First-principles data

Task: estimate the r²SCAN result for NaGeNbO5 (P21/c) (at 600 K).
Answer: phonon frequency below which 50% of the heat is carried for a grain size of 100 nm 63 cm-1 and phonon frequency below which 90% of the heat is carried for a grain size of 100 nm 413 cm-1

Task: estimate the r²SCAN result for Pt2GaCrO8 (Cmmm) (at 300 K).
Answer: phonon frequency below which 50% of the heat is carried for a grain size of 100 nm 125 cm-1 and phonon frequency below which 90% of the heat is carried for a grain size of 100 nm 237 cm-1